First-principles data

PBE0-D3(BJ) on r2SCAN+rVV10 geometries gives the reaction Si-O + HCl → Si-Cl + H-O of one molecule with one Si-O bond in Al2SiO5 in the amorphous state (lowest of all such bonds tested) (remark: barely checked against measurements; a learned potential made the glass; probably about 0.2 eV too low, to judge by coupled cluster on molecules; the search is unsure in glasses with a metal; the molecule may have easier ways to react; the attacked bond doesn't fully break; includes a lasting rearrangement of the glass) an energy of the transition state with respect to the separated reactants (free molecule and glass) of 0.88 eV. rev-vdW-DF2 on r2SCAN+rVV10 geometries gives the reaction Si-O + H2 → Si-H + H-O of one molecule with one Si-O bond in La2Si2O7 in the amorphous state (lowest of all such bonds tested) (remark: barely checked against measurements; a learned potential made the glass; probably about 0.2 eV too low, to judge by coupled cluster on molecules; the search is unsure in glasses with a metal; the attacked bond doesn't fully break) an energy of the transition state with respect to the separated reactants (free molecule and glass) of 1.30 eV. r2SCAN on r2SCAN+rVV10 geometries predicts that the reaction Se-Se + H2O → Se-OH + H-Se of one molecule with one Se-Se bond in As2Se3 in the amorphous state (at a single 2.36 Å bond chosen to give a low transition state, with the attacked Se bonded to 1 Se and 1 As and the departing Se bonded to 1 Se and 1 As at 99° to the bond) (remark: barely checked against measurements; a learned potential made the glass; probably about 0.2 eV too low, to judge by coupled cluster on molecules; a higher saddle may lie on the way) has an energy of the transition state with respect to the separated reactants (free molecule and glass) of 1.41 eV and a barrier to reaction from the molecule's energetically most favourable state beside the bond of 1.42 eV. HSE06-D3(BJ)//r2SCAN+rVV10 gives the etch step (*N)2(*NH)SiH + HCl(g) → (*N)2(*NH)SiCl + H2(g) (HCl replacing H) on (0001)-oriented β-Si3N4 covered by NH2 and NH species at respective areal densities of 6.0 and 6.0 per nm² (1.50 nm² surface cell) (remark: r2SCAN+rVV10 missed its lab check on barriers; a higher saddle may lie on the way) a saddle-point energy relative to the separated-reactant asymptote of 0.85 eV and a reverse barrier height measured from the adsorbed product state of 1.93 eV. rev-vdW-DF2 on r2SCAN+rVV10 geometries gives the reaction Se-Se + HBr → Se-Br + H-Se of one molecule with one Se-Se bond in amorphous GeSe2 (at one 2.41 Å bond picked for a low transition state, with the attacked Se bonded to 1 Ge and 1 Se, and the leaving Se to 1 Ge and 1 Se at an angle of 86° to the bond) (remark: barely checked against measurements; a learned potential made the glass; probably about 0.2 eV too low, to judge by coupled cluster on molecules) an energy of the transition state with respect to the separated reactants (free molecule and glass) of 0.57 eV and a barrier to reaction from the molecule's energetically most favourable state beside the bond of 0.90 eV. rev-vdW-DF2 on r2SCAN+rVV10 geometries gives the reaction Si-O + NH3 → Si-NH2 + H-O of one molecule with one Si-O bond in Y2Si2O7 in the amorphous state (at a representative 1.64 Å Si–O bond, with the attacked Si coordinated by 4 O, and the leaving O by 2 Si and 1 Y at 101° and 121° to that bond) (remark: barely checked against measurements; a learned potential made the glass; other bonds change too; probably about 0.2 eV too low, to judge by coupled cluster on molecules; the search is unsure in glasses with a metal; the highest of 2 saddles; includes a lasting rearrangement of the glass) an energy of the transition state with respect to the separated reactants (free molecule and glass) of 2.34 eV. rev-vdW-DF2 on r2SCAN+rVV10 geometries gives the reaction Si-C + CH3OH → Si-OCH3 + H-C of one molecule with one Si-C bond in amorphous SiOCN with 11 at.% H (Si40O40N18C10H14 model) (at one bond of length 1.91 Å chosen for a low saddle-point energy, nearest neighbours 1 O and 3 C for the attacked Si and 4 Si for the leaving C (at 106°, 107° and 122° relative to the bond)) (remark: barely checked against measurements; the glass is a bond-switching model; probably about 0.2 eV too low, to judge by coupled cluster on molecules) an energy of the transition state with respect to the separated reactants (free molecule and glass) of 1.20 eV and a barrier to reaction from the molecule's energetically most favourable state beside the bond of 1.74 eV. r2SCAN+rVV10 gives the reaction Si-O + H2 → Si-H + H-O of one molecule with one Si-O bond in amorphous SiOₓ with x = 1.75 (modelled as Si40O70) (at one 1.62 Å bond picked as typical, with the attacked Si bonded to 4 O, and the leaving O to 2 Si at an angle of 125° to the bond) (remark: barely checked against measurements; the glass is a bond-switching model; probably about 0.2 eV too low, to judge by coupled cluster on molecules) an energy of the transition state with respect to the separated reactants (free molecule and glass) of 2.64 eV and a barrier to reaction from the molecule's energetically most favourable state beside the bond of 2.23 eV. r2SCAN+rVV10 predicts that the reaction O-H* + TaCl5 → O-TaCl4* + HCl (first ligand exchange) on hydroxylated hexagonal La2O3(0001) (10.0 OH nm⁻²) (1.20 nm² surface cell) (remark: this method missed its lab check on barriers; a higher saddle may lie on the way; the saddle covers only a later part of the step; the saddle may be that of another motion) has a ΔE_TS with reactants at infinite separation as reference of -2.50 eV. PBE0-D3(BJ) on r2SCAN+rVV10 geometries predicts that the reaction Si-Si + CH3OH → Si-OCH3 + H-Si of one molecule with one Si-Si bond in a-Si:H with C_H = 10 at.% (simulation cell: H12Si108) (one site selected for a low TS, d(Si–Si) = 2.47 Å, neighbors: 4 Si (attacked atom), 4 Si (leaving atom), angles to the bond at the leaving atom = 102°, 104°, 135°) (remark: barely checked against measurements; a learned potential made the glass; other bonds change too; some cells of the glass have a lower form; probably about 0.2 eV too low, to judge by coupled cluster on molecules; the highest of 3 saddles) has an energy of the transition state with respect to the separated reactants (free molecule and glass) of 0.45 eV. r2SCAN+rVV10 predicts that the reaction Si-O + NH3 → Si-NH2 + H-O of one molecule with one Si-O bond in Zn2SiO4 in the amorphous state (lowest of all such bonds tested) (remark: barely checked against measurements; a learned potential made the glass; probably about 0.2 eV too low, to judge by coupled cluster on molecules; the search is unsure in glasses with a metal; includes a lasting rearrangement of the glass) has an energy of the transition state with respect to the separated reactants (free molecule and glass) of 0.23 eV. r2SCAN+rVV10 gives the reaction S-S + NH3 → S-NH2 + H-S of one molecule with one S-S bond in GeS2 in the amorphous state (at one 2.05 Å bond picked for a low transition state and for a low product, with the attacked S bonded to 1 S and 1 Ge, and the leaving S to 1 S and 1 Ge at an angle of 104° to the bond) (remark: barely checked against measurements; a learned potential made the glass; other bonds change too; probably about 0.2 eV too low, to judge by coupled cluster on molecules) an energy of the transition state with respect to the separated reactants (free molecule and glass) of 0.43 eV. rev-vdW-DF2 on r2SCAN+rVV10 geometries predicts that the reaction Si-O + H2 → Si-H + H-O of one molecule with one Si-O bond in B-doped silica glass with B/Si = 4/15 (simulated as Si30B8O72) (at one 1.62 Å bond selected for a low transition-state energy, attacked Si coordinated by 4 O, leaving O by 1 B and 1 Si, Si–O–B angle 136°) (remark: barely checked against measurements; the glass is a bond-switching model; probably about 0.2 eV too low, to judge by coupled cluster on molecules) has an energy of the transition state with respect to the separated reactants (free molecule and glass) of 2.19 eV and a barrier to reaction from the molecule's energetically most favourable state beside the bond of 2.32 eV. rev-vdW-DF2 on r2SCAN+rVV10 geometries gives the reaction Si-O + HCl → Si-Cl + H-O of one molecule with one Si-O bond in B/P co-doped amorphous silica (3 B and 2 P per 14 Si, Si28B6P4O75 supercell) (representative scissile bond of 1.61 Å, attacked Si center 4-fold coordinated by O, departing O 2-fold by Si with a bond angle of 150°) (remark: barely checked against measurements; the glass is a bond-switching model; probably about 0.2 eV too low, to judge by coupled cluster on molecules) an energy of the transition state with respect to the separated reactants (free molecule and glass) of 1.60 eV and a barrier to reaction from the molecule's energetically most favourable state beside the bond of 1.93 eV. r2SCAN on r2SCAN+rVV10 geometries predicts that the reaction Si-O + H2S → Si-SH + H-O of one molecule with one Si-O bond in amorphous SiO2 with one OH group to six Si (modelled as Si36O75H6) (at one 1.61 Å bond picked for a low product, with the attacked Si bonded to 4 O, and the leaving O to 2 Si at an angle of 141° to the bond) (remark: barely checked against measurements; the glass is a bond-switching model; probably about 0.2 eV too low, to judge by coupled cluster on molecules) has an energy of the transition state with respect to the separated reactants (free molecule and glass) of 1.89 eV and a barrier to reaction from the molecule's energetically most favourable state beside the bond of 1.87 eV. r2SCAN+rVV10 gives the reaction O-AlMeCl* + O3 → O-AlCl(OOOMe)* (oxidant's insertion; following O-H* + AlMe2Cl → O-AlMeCl* + CH4; the grafted Al is bonded to one O and two OH of the surface) on hydroxylated α-Al2O3(0001) with 15.3 bridging OH/nm² (1.37 nm² surface cell) (remark: not checked against measurements; a barrierless path may exist; a higher saddle may lie on the way; one determinant describes ozone poorly; the saddle covers only a later part of the step) a ΔE_TS with reactants at infinite separation as reference of -1.64 eV.